Calculated properties

* α-cristobalite SiO₂(101) with a single-silanol density of 4.9 nm⁻², reaction O-SiHCl2* + N2O → O-SiCl2(OH)* + N2 (oxidant's insertion; following O-H* + SiHCl3 → O-SiHCl2* + HCl; the grafted Si is bonded to one O of the surface), 1.63 nm² cell: r²SCAN+rVV10 Si-O distance at the transition state (a bond that the reaction forms) 1.84 Å, H-O distance at the transition state (a bond that the reaction forms) 1.68 Å, Si-H distance at the transition state (a bond that the reaction breaks) 1.54 Å, O-N distance at the transition state (a bond that the reaction breaks) 1.51 Å, lower bound on the transition state's imaginary frequency 911 cm-1